DFT results

r²SCAN run on niobium monosulfide (P-6m2) finished: bulk modulus = 189 GPa
r²SCAN+rVV10 run on potassium dicyanamide (Cm) finished: density = 2.28 g/cm³, cohesive energy = 5.40 eV/atom
r²SCAN+rVV10 run on Cs3FeS3 (C2/m) finished: largest atomic moment = 3.52 μB, magnetisation = 0.00 T, lead of parallel spins over the best other order = -161 meV per magnetic atom
r²SCAN run on CsPdH (Cmcm) finished: density = 5.01 g/cm³, energy above competing phases = -40 meV/atom, cohesive energy = 2.67 eV/atom
r²SCAN run on ordered CoGa0.5Al0.5 (Fm-3m) finished: formation energy = -0.36 eV per atom
r²SCAN+U+rVV10 run on TlMoCl3 (P2_1/m) finished: formation energy = -1.03 eV per atom
r²SCAN run on CrAlSi (P4/nmm) finished: largest atomic moment = 1.16 μB, magnetisation = 0.00 T, size of the spin polarisation at Fermi level = 0.0 %, lead of parallel spins over the best other order = -4 meV per magnetic atom
r²SCAN run on SnNF (P4/nmm) finished: magnetic moment = 0.00 μB per atom
r²SCAN run on V2Fe5 (P6/mmm) finished: largest atomic moment = 2.72 μB, magnetisation = 1.02 T, size of the spin polarisation at Fermi level = 42 %
r²SCAN run on V2ReO6 (P-31m) finished: volume = 10.0 Å³ per atom
PBEsol+DMFT at 600 K run on CsVF3 (P6_3/mmc), double counting: following, kelvin: 600 finished: magnetic ions' share of the states at the poorer edge of the gap by DMFT, taken as 0 if there is no gap or a wide band sets it = 87 %
r²SCAN run on Lu2C (R-3m) finished: shear modulus = 44 GPa, Young's modulus = 111 GPa
r²SCAN+rVV10 run on iron(III) iodide (C2/m) finished: formation energy = -0.28 eV per atom
HSE06 run on ordered Mg0.8Zn0.2S (P3m1) finished: computed least direct gap = 2.96 eV
HSEsol run on LiCuO2 (I4_1/a) finished: magnetic moment = 0.00 μB per atom
r²SCAN+U run on CuFeCl6 (P2/m) finished: magnetic moment = 0.00 μB per atom